First-principles data

With DFT (r2SCAN), we obtain for monoclinic Y2ZnPtO6 (P2_1/c) an atomic volume of 11.6 Å³ per atom.

Calculations on rhombohedral Sc4MgIr2Cu (R-3m) with DFT (r2SCAN) yield a mean Bader atomic volume of scandium of 11.0 Å³, a mean Bader atomic volume of magnesium of 6.8 Å³, a mean Bader atomic volume of iridium of 35.5 Å³ and a mean Bader atomic volume of copper of 18.8 Å³.